First-principles data

Calculations on Ca4TiSn3Si4O20 [P-1, #2] with HSE06 yield an electronic permittivity of 3.25, a refractive index of 1.80, a birefringence of 0.051, a reflectance below the gap of 0.082 and an electronic polarisability of 39.5 Å³ per formula unit.

Calculations on MnHfO3 [R-3, #148] with HSE06 yield an electronic permittivity of 4.05, a refractive index of 2.01, a birefringence of 0.088, a reflectance below the gap of 0.113 and an electronic polarisability of 7.34 Å³ per formula unit.

Calculations on LuBiO4 [P21/c, #14] with HSE06 yield an electronic permittivity of 4.97, a refractive index of 2.23, a birefringence of 0.096, a reflectance below the gap of 0.145 and an electronic polarisability of 10.7 Å³ per formula unit.

With HSE06, we obtain for CsGeTaS5 [P-1, #2] an electronic permittivity of 5.92, a refractive index of 2.43, a birefringence of 0.839, a reflectance below the gap of 0.174 and an electronic polarisability of 30.7 Å³ per formula unit.

Calculations on Bi6MnTe10 [R-3m, #166] with HSE06 yield an electronic permittivity of 20.8, a refractive index of 4.57, a birefringence of 0.798, a reflectance below the gap of 0.410 and an electronic polarisability of 119 Å³ per formula unit.

With r2SCAN, we obtain for Nb2Rh2InSb [I-42d] an electronic permittivity of 22.6, an ionic permittivity of 9.92, a refractive index of 4.76, a birefringence of 0.058, a reflectance below the gap of 0.426 and an electronic polarisability of 24.6 Å³ per formula unit.

Calculations on ScPO4·2H2O [P21/c] with HSE06 yield an electronic permittivity of 2.51, a refractive index of 1.58, a birefringence of 0.036, a reflectance below the gap of 0.051 and an electronic polarisability of 9.93 Å³ per formula unit. When it is measured, the refractive index is 1.59 (kolbeckite, at 589 nm).

Calculations on CoAlO3 [R-3, #148] with HSE06 yield an electronic permittivity of 4.63, a refractive index of 2.15, a birefringence of 0.052, a reflectance below the gap of 0.134 and an electronic polarisability of 5.58 Å³ per formula unit.

Calculations on Ca2FeTeO6 [P-1] with HSE06 yield an electronic permittivity of 3.76, a refractive index of 1.94, a birefringence of 0.018, a reflectance below the gap of 0.102 and an electronic polarisability of 13.8 Å³ per formula unit.

Calculations on half-Heusler HfPdSn with HSE06 yield an electronic permittivity of 16.5, a refractive index of 4.06, a birefringence of 0.000, a reflectance below the gap of 0.366 and an electronic polarisability of 12.6 Å³ per formula unit.

With r2SCAN and r2SCAN+rVV10, we obtain for SI2O6 [C2/c, #15] an electronic permittivity of 4.82, an ionic permittivity of 21.9, a refractive index of 2.19, a birefringence of 0.722, a reflectance below the gap of 0.140 and an electronic polarisability of 19.1 Å³ per formula unit.

With HSE06, we obtain for CsAgBr2 [Cmcm] an electronic permittivity of 3.38, a refractive index of 1.84, a birefringence of 0.032, a reflectance below the gap of 0.087 and an electronic polarisability of 13.9 Å³ per formula unit.

Calculations on AlSe [P63mc, #186] with r2SCAN and r2SCAN+rVV10 yield an electronic permittivity of 5.92, an ionic permittivity of 1.73, a refractive index of 2.43, a birefringence of 0.316, a reflectance below the gap of 0.174 and an electronic polarisability of 7.42 Å³ per formula unit.

With HSE06, we obtain for CdBeSe2 [Cm] an electronic permittivity of 5.97, a refractive index of 2.44, a birefringence of 0.075, a reflectance below the gap of 0.176 and an electronic polarisability of 13.3 Å³ per formula unit.

With r2SCAN, we obtain for Sr2Ti4O9F2 [C2/m] an electronic permittivity of 4.58, an ionic permittivity of 28.6, a refractive index of 2.14, a birefringence of 0.105, a reflectance below the gap of 0.132 and an electronic polarisability of 27.1 Å³ per formula unit.

Calculations on SrSnTeO6 [P312] with HSE06 yield an electronic permittivity of 3.13, a refractive index of 1.77, a birefringence of 0.158, a reflectance below the gap of 0.077 and an electronic polarisability of 13.0 Å³ per formula unit.

Calculations on AgZrGe2O7 [C2, #5] with HSE06 yield an electronic permittivity of 4.30, a refractive index of 2.07, a birefringence of 0.273, a reflectance below the gap of 0.122 and an electronic polarisability of 18.3 Å³ per formula unit.

With r2SCAN, we obtain for PbSb2O6-type CaSb2O6 [P-31m, #162] an electronic permittivity of 3.36, an ionic permittivity of 5.56, a refractive index of 1.83, a birefringence of 0.179, a reflectance below the gap of 0.086 and an electronic polarisability of 12.7 Å³ per formula unit.

Calculations on Ga(NH3)F3 [Aem2] with r2SCAN and r2SCAN+rVV10 (remark: has imaginary modes) yield an electronic permittivity of 2.29, a refractive index of 1.51, a birefringence of 0.008, a reflectance below the gap of 0.042, an electronic polarisability of 5.04 Å³ per formula unit and a highest polar longitudinal frequency of 3475 cm-1.

Calculations on AgC2N3 [P3121, #152] with HSE06 yield an electronic permittivity of 3.61, a refractive index of 1.90, a birefringence of 0.604, a reflectance below the gap of 0.096 and an electronic polarisability of 8.89 Å³ per formula unit.

Calculations on Cu2MgO4 [R3m, #160] with HSE06 yield an electronic permittivity of 11.0, a refractive index of 3.31, a birefringence of 0.311, a reflectance below the gap of 0.288 and an electronic polarisability of 13.0 Å³ per formula unit.

Calculations on NaUO2(BO3) [Pbcm] with r2SCAN yield an electronic permittivity of 3.39, a refractive index of 1.84, a birefringence of 0.275, a reflectance below the gap of 0.088, an electronic polarisability of 11.3 Å³ per formula unit and a highest polar longitudinal frequency of 1408 cm-1.

With HSE06, we obtain for LaB2O4Cl [P-1, #2] an electronic permittivity of 3.14, a refractive index of 1.77, a birefringence of 0.053, a reflectance below the gap of 0.078 and an electronic polarisability of 10.8 Å³ per formula unit.

Calculations on rhombohedral K2Sn2O3 with r2SCAN (remark: has imaginary modes) yield an electronic permittivity of 4.63, a refractive index of 2.15, a birefringence of 0.208, a reflectance below the gap of 0.133, an electronic polarisability of 19.5 Å³ per formula unit and a highest polar longitudinal frequency of 756 cm-1.